{"compound": "LaSnSbO6", "space_group": "P312", "method": "PBEsol, on the structure from HSE06", "electronic part of the relative permittivity from the PBEsol functional": 3.99}
{"compound": "calcium aluminum sulfide CaAl2S4", "space_group": "I-4", "method": "DFT (PBEsol)", "maximum longitudinal piezoelectric stress coefficient e [C m⁻²]": 0.69, "maximum longitudinal piezoelectric charge constant [pC/N]": 20.8, "maximum piezoelectric voltage constant g33 over all directions [mV m/N]": 184.3, "highest shear piezoelectric constant d of any crystal cut [pC/N]": 66.2, "hydrostatic piezoelectric strain constant [pC/N]": 0.0, "highest electromechanical coupling k² of a plate in the thickness-longitudinal mode [%]": 8.6}
{"compound": "CaLu2Po4", "space_group": "Cmmm", "method": "r2SCAN+rVV10", "calculated density [g/cc]": 8.58, "cohesive energy (E_coh) [eV atom⁻¹]": 4.23, "density of states at the Fermi energy [per eV per atom]": 0.023}
{"compound": "CuAlSi2As4", "space_group": "I-4", "method": "HSE06 hybrid DFT", "computed direct gap Eg^dir [eV]": 1.43, "calculated density [g/cc]": 4.38, "energy above the lowest-energy combination of other phases [meV atom⁻¹]": -11}
{"compound": "SbTeI", "space_group": "Pnma", "method": "r2SCAN+rVV10", "low-frequency dielectric constant": 40.4}
{"compound": "BaY2Si3O10", "space_group": "P4/mmm", "method": "r2SCAN meta-GGA", "low-frequency dielectric constant": 23.3}
{"compound": "niobium phosphide NbP", "space_group": "P-6m2", "experiment": "NbP (tetragonal, I41md): density = 6.5 g/cm³ (298 K)", "method": "r2SCAN meta-GGA", "calculated density [g/cc]": 6.42, "energy above the lowest-energy combination of other phases [meV atom⁻¹]": 11, "cohesive energy (E_coh) [eV atom⁻¹]": 6.01, "density of states at the Fermi energy [per eV per atom]": 0.19}
{"compound": "titanium tin oxide Ti2SnO5", "space_group": "P21/c", "method": "r2SCAN meta-GGA", "formation energy from the elements [eV atom⁻¹]": -2.78}
{"compound": "HfSeS2", "space_group": "P21/m", "method": "r2SCAN, of the electrons alone", "birefringence δ": 0.676, "refr. index": 2.709}
{"compound": "Al2CF2", "space_group": "P-3m1", "method": "HSE06 hybrid DFT", "computed bandgap energy [eV]": 2.19}
{"compound": "sodium palladium antimonide NaPd2Sb", "space_group": "Fm-3m", "method": "r2SCAN meta-GGA", "formation energy from the elements [eV atom⁻¹]": -0.41}
{"compound": "lithium sulfide Li3S2", "space_group": "P-3m1", "system": "gap: HSE06, wavelength: 350, thickness: 500", "method": "r2SCAN with independent particles and HSE06's gap", "variation of the optical absorption onset with polarisation [eV]": 0.15, "optical absorption coefficient α at 350 nm [per μm]": 0.39, "theoretical maximum solar cell efficiency for a film 500 nm thick [%]": 1.1, "ε∞ (IPA)": 3.78, "reciprocal dispersive power": 23.0}
{"compound": "rubidium lithium hafnium telluride RbLiHfTe3", "space_group": "Pnma", "method": "r2SCAN, of the electrons alone", "refr. index": 2.634, "birefringence δ": 0.904}
{"compound": "BeCN2", "space_group": "I-4m2", "method": "HSE06 hybrid DFT", "computed bandgap energy [eV]": 5.01}
{"compound": "Ga4GeSiS4", "space_group": "P3m1", "method": "r2SCAN+D4", "net spin moment [μB per atom]": 0.00}
{"compound": "(NF4)(HF2)", "space_group": "I-4m2", "method": "the Bethe-Salpeter equation for an X-ray absorption spectrum (on r2SCAN's bands)", "BSE absorption cross-section at the first N K-edge peak [Mb]": 29.819}